First-principles data

Mg4Pt2GaSi in P-6m2 | DFT-r2SCAN | permittivity at 633 nm (ε1) 4.7 | permittivity at 633 nm (ε2) 18
monoclinic LaY2AcSe4 in P2/m, no. 10 | r²SCAN+rVV10 | interband ε2 (3 eV) 1.2 | interband ε2 (5 eV) 6.1